We ran B2GP-PLYP-D3(BJ)//ωB97X-D3(BJ) on the gas-phase dissociative electron attachment e⁻ + MeC≡CMe → CH3CC⁻ + CH3 (parent molecule: 2-butyne) (remark: not checked against measurements) and found that its reaction threshold energy from thermochemistry at 0 K is 2.65 eV.